Calculated properties

HSE06 gives a neutral Ga vacancy defect (site 3 of 8) in AsGa8P7 [Cm] (32-atom supercell, elemental reference states) (remark: doubtful: it includes the strain energy of another functional's geometry) a defect formation energy of 5.4 eV.
r2SCAN+rVV10 predicts that the neutral B interstitial in Sb2Se [P-3m1] (36-atom supercell, Sb-rich conditions) (remark: doubtful: it includes the strain energy of another functional's geometry) has a defect formation energy of 2.3 eV.